* BaAg3Sn in Fmm2: GGA-PBEsol cell volume per atom 25 Å3/atom
* Pb2Zn2Se3Te in C2: r²SCAN cell volume per atom 31 Å3/atom
* InGa2AlAs4 in Amm2: HSE06 Γ-point frequency of the computational cell's topmost phonon branch 355.6 cm^-1, mixing enthalpy with respect to Amm2 In3AlAs4 and Amm2 Ga3AlAs4 16.52 meV/atom
* magnesium sulphide (MgS) in P4/nmm: HLE17 calculated bandgap 3.7 eV
* TiMo2CN2 in Cm: r²SCAN cell volume per atom 10 Å3/atom
* Ag2Pb2S3 in C2/m: GGA-PBEsol G_VRH 15.73 GPa, E_VRH 41.29 GPa, νH 0.313, polycrystalline P-wave velocity 2.814 km s⁻¹, S-wave velocity of the polycrystalline material 1.468 km s⁻¹
* PbCdSn2Se4 in P2/m: BEEF-vdW softest optical mode frequency at q = 0 (negative if unstable) -26.46 cm^-1
* TaNbGe in I4mm, fixed TaNbSn cell: WC density of electronic states g(E) within roughly 0.2 eV on either side of the Fermi level 0.548 states/eV per atom, mean Fermi speed 4.455 10⁵ m/s
* Ti4NiCu in P4/mmm: PET-OMat-S (machine-learned potential) bulk elastic modulus 127 GPa
* IrPdCuGa in F-43m, -1% biaxial strain in the (001) plane: SOGGA softest optical mode frequency at q = 0 (negative if unstable) 146.5 cm^-1
* rock salt barium monoxide in Fm-3m: PET-OMAD-S (machine-learned potential) bulk elastic modulus 73 GPa; vs experiment: bulk modulus = 74.06 GPa (298 K, isothermal)
* TaW3Ru2 in Cmmm, fixed TaW3Ag2 cell: GGA-PBEsol density of electronic states g(E) within roughly 0.2 eV on either side of the Fermi level 1.294 states/eV per atom, intraband plasma frequency ωp (isotropic average) 5.385 eV, ⟨ρλ⟩ (orientational average) 7.346 10⁻¹⁶ Ω m²